Calculated properties

| formula | symmetry | case | functional | remark | result |
|---|---|---|---|---|---|
| hydrogen interstitial defect in amorphous In-Ga-Zn oxide of metal composition In:Ga:Zn = 1:3:6 | - | charge +1, as a hydroxyl whose O is bonded to Ga at 1.86 Å, Zn at 1.97 Å, with the next O 1.53 Å from H | r2SCAN | a learned potential made the glass; this method's wavenumbers just missed their lab check | O-H stretching mode frequency (harmonic) 2678 1/cm; r(O–H) 1.018 Å; Bader atomic charge of H 0.62 e |
| pair of neutral As and Sr atoms in vacuum | - | lowest electronic state found, positive if the Sr end is positive | scalar-relativistic r2SCAN | - | dipole moment at a separation of 1.3 Å 0.99 D; dipole moment at a separation of 1.4 Å 1.08 D; dipole moment at a separation of 1.5 Å 0.89 D; dipole moment at a separation of 1.6 Å 0.19 D; dipole moment at a separation of 1.8 Å 3.23 D; dipole moment at a separation of 2 Å 6.08 D |
| wurtzite Al0.67Sc0.33N with Y on 16.7% of the cation sites | - | (0001) film at +2% biaxial strain, one quasi-random Al24Sc16Y8N48 cell, single domain | PBEsol | not checked against measurements | stress-form piezoelectric constant (e33) 3.99 C/m²; stress-form piezoelectric constant (e31) -0.84 C/m²; stress-form piezoelectric constant (e15) -0.12 C/m²; effective thin-film piezoelectric coefficient e31,f -4.77 C/m² |
| Pt2Al | Pnma | r2SCAN structure, axes b < a < c | r2SCAN with spin–orbit coupling + Boltzmann transport with a constant relaxation time | the same calculation in r2SCAN missed its lab check on Hall coefficients for a constant mean free path; a component's sign depends on the scattering that is assumed | weak-field ordinary Hall coefficient at 295 K with the magnetic field along the a axis 2.98 ×10⁻¹⁰ m³/C; ordinary low-field Hall coefficient R_H for B ∥ b at 295 K (negative for electrons) 3.67 ×10⁻¹⁰ m³/C; R_H (ordinary, B → 0, B ∥ c, T = 295 K, negative if electron-like) 4.11 ×10⁻¹⁰ m³/C; direction-averaged ordinary low-field Hall coefficient R_H at 295 K (negative for electrons) 3.59 ×10⁻¹⁰ m³/C |